zinc-blende SiGe (F-43m), interstitial F, an ordered alloy, charge 0, spin 1/2, about Cs symmetry, nucleus: Ge with 1 F at 2.20 Å and 3 Si at 2.36 Å, with the most spin
functional: DD-PBE0 on HSE06 geometries
remark: this charge is never the stable one
Voronoi atomic spin population ρ: 0.268 electrons

beta-Si3N4 (P63/m), vacancy of N next to interstitial H, charge -1, spin 1/2, on the N site with 3 Si at a mean 1.74 Å, about C1 symmetry, nucleus: Si with 4 N at 1.73 to 1.74 Å, 3.08 Å from the atom with the most spin
functional: HSE06
remark: this charge is never the stable one
Voronoi atomic spin population ρ: 0.015 electrons
N$_{s}$↑ − N$_{s}$↓ in the atom's PAW sphere: 0.005 electrons
PAW-sphere p spin population of the atom: 0.007 electrons
d-projected spin magnetization within the atom's PAW sphere: 0.002 electrons

alpha-quartz SiO2 (P3221), C on Si's site next to interstitial Cu, charge 0, spin 1/2, about C2 symmetry, nucleus: C with 2 O at 1.28 Å and 1 Cu at 1.91 Å, part of the defect, 1.91 Å from the atom with the most spin
functional: r2SCAN on HSE06 geometries
Voronoi atomic spin population ρ: 0.197 electrons

diamond cubic silicon (Fd$\bar{3}$m, no. 227), Au at a substitutional site neighboring a F interstitial, charge +1, spin 1/2, about Cs symmetry, nucleus: Si with 4 Si at 2.34 to 2.36 Å, 5.79 Å from the atom with the most spin
functional: DD-PBE0 on HSE06 geometries
Voronoi atomic spin population ρ: 0.019 electrons

monoclinic HfO2 (P21/c), Si on Hf's site next to interstitial O, charge +1, spin 1/2, about C1 symmetry, nucleus: Hf with 7 O at 2.05 to 2.21 Å, 2.98 Å from the atom with the most spin
functional: DD-PBE0 on HSE06 geometries
Voronoi atomic spin population ρ: 0.002 electrons

4H-silicon carbide, B replacing C neighboring an O interstitial, 4H polytype, charge 0, spin 1/2, on the hexagonal site of C, about Cs symmetry, nucleus: Si with 1 O at 1.85 Å, 3 C at 1.86 to 1.91 Å and 1 B at 2.09 Å, 2.09 Å from the atom with the most spin
functional: r2SCAN on HSE06 geometries
remark: this charge is never the stable one
Voronoi atomic spin population ρ: 0.140 electrons

wurtzite zinc oxide, F replacing O neighboring a missing Zn atom, charge 0, spin 1/2, about C1 symmetry, nucleus: F with 3 Zn at 2.04 to 2.06 Å, part of the defect, 3.65 Å from the atom with the most spin
functional: HSE06
Voronoi atomic spin population ρ: 0.000 electrons

IGZO (P2/m, no. 10), Cr replacing Ga, Ga and Zn ordered in rows, charge +1, spin 1, about Cs symmetry, nucleus: In with 6 O at 2.14 to 2.23 Å, 3.61 Å from the atom with the most spin, mean of 2 alike
functional: r2SCAN on HSE06 geometries
Voronoi atomic spin population ρ: 0.003 electrons

zinc-blende gallium arsenide, missing Ga atom, charge -1, spin 1, about C3v symmetry, nucleus: As with 3 Ga at 2.43 Å, 3.63 Å from the atom with the most spin
functional: r2SCAN on HSE06 geometries
remark: probably depends on the cell's size
Voronoi atomic spin population ρ: 0.021 electrons

C (Fd-3m), N on C's site next to a vacancy of C, charge -2, spin 1/2, about Cs symmetry, nucleus: C with 4 C at 1.54 to 1.56 Å, 2.46 Å from the atom with the most spin, mean of 2 alike
functional: r2SCAN on HSE06 geometries
Voronoi atomic spin population ρ: 0.026 electrons

HfZrO4 (Pc), vacancy of O, polar orthorhombic phase, Hf and Zr in alternate (001) planes, charge -1, spin 1/2, on the O site with 2 Hf and 2 Zr at a mean 2.19 Å, about C1 symmetry, nucleus: Hf with 7 O at 2.04 to 2.23 Å, 3.93 Å from the atom with the most spin
functional: DD-PBE0 on HSE06 geometries
Voronoi atomic spin population ρ: 0.004 electrons

alpha-alumina (R$\bar{3}$c, no. 167), interstitial O, charge +2, spin 1, about C1 symmetry, nucleus: Al with 6 O at 1.77 to 1.94 Å, 1.87 Å from the atom with the most spin
functional: DD-PBE0 on HSE06 geometries
remark: a lower, rearranged state exists; the ground state is unsure
Voronoi atomic spin population ρ: -0.002 electrons

disilicon dinitride oxide (Cmc2$_{1}$, no. 36), P replacing Si, charge -2, spin 1/2, about C1 symmetry, nucleus: Si with 1 O at 1.62 Å and 3 N at 1.72 to 1.74 Å, 2.74 Å from the atom with the most spin
functional: r2SCAN on HSE06 geometries
remark: this charge is never the stable one
Voronoi atomic spin population ρ: 0.006 electrons

monoclinic ZrO2 (P21/c), interstitial F next to interstitial H, charge -1, spin 1/2, about C1 symmetry, nucleus: Zr with 7 O at 2.05 to 2.28 Å, 5.74 Å from the atom with the most spin
functional: DD-PBE0 on HSE06 geometries
remark: this charge is never the stable one
Voronoi atomic spin population ρ: 0.005 electrons